Simulation summary

crystal, space group, system, theory, change in volume [%]
D022 TiAl3, "I4/mmm, #139", pressure: 3 GPa, DFT-PBEsol, -2.521
LaCu2, P6/mmm, at 7.5 GPa, DFT-PBEsol, -8.325
rhombohedral Al4C3, -, pressure: 12 GPa, DFT-PBEsol, -6.210
LiBGeO4, "I-4, #82", pressure: 1.5 GPa, DFT-PBEsol, -1.548
otavite (CdCO3), "R-3c, #167", pressure: 12 GPa, DFT-PBEsol, -9.788
Zr2Ni, I4/mcm, at 1.5 GPa, DFT-PBEsol, -1.127
kotulskite (PdTe), -, pressure: 1 GPa, DFT-PBEsol, -0.839
chalcopyrite LiGaTe2, I-42d, at 0.5 GPa, DFT-PBEsol, -1.610
alpha-Ti, -, pressure: 12 GPa, DFT-PBEsol, -8.281
hexagonal WC, "P-6m2, #187", pressure: 7.5 GPa, DFT-PBEsol, -1.762
NaYS2, "R-3m, #166", pressure: 2 GPa, DFT-PBEsol, -3.772
AlBPSb, "P3m1, #156", pressure: 9 GPa, DFT-PBEsol, -7.978
wurtzite GeC, -, pressure: 1.5 GPa, DFT-PBEsol, -0.768
KYS2, "R-3m, #166", pressure: 2 GPa, DFT-PBEsol, -3.810
Al2PSb, P3m1, at 2 GPa, DFT-PBEsol, -2.834
stishovite (SiO2), -, pressure: 2 GPa, DFT-PBEsol, -0.676